ωB97X-D3(BJ) run on gaseous HfBr3, name: hafnium tribromide finished: Hf-Br distance (center to ligand) = 2.467 Å, Br-Hf-Br angle = 120 degrees